With r²SCAN, we obtain for the (101̄4) Cu₃TaPo₃Se surface in R3m, rhombohedral (remark: may be polar) a surface energy of 0.5 J/m2.
Calculations on the (001) ordered RhIn₀.₅Al₀.₅ surface in P4/mmm, tetragonal with r2SCAN+rVV10 yield a surface energy of 1.9 J/m2.
With r²SCAN, we obtain for the (10-17) surface of TlMg13Te7Se7 in R3 (remark: may be polar) a surface energy of 0.5 J/m2.
With r²SCAN, we obtain for the (001) MgLaSrSbO₆ surface in P2₁, monoclinic a surface energy of 1.4 J/m2.